DFT results

a layer of atomic O on the Ru(0001) surface, 15.7 O atoms/nm² by rev-vdW-DF2 (remark: this method missed its lab check on pure metals) => mean adsorption energy per O atom (O taken from gaseous H2O minus H2, negative if exothermic) 0.05 eV